Simulation summary

* La₂MgO₄ (lanthanum magnesium oxide) (No. 139): r²SCAN high-frequency dielectric constant ε_∞ (r2SCAN) 4.52
* NaAlS2 (R-3m): r²SCAN high-frequency dielectric constant ε_∞ (r2SCAN) 4.76